Q: What does vdW-DF-cx give for HfAlC2 in P4/mmm?
A: The formation energy is -0.2 eV per atom.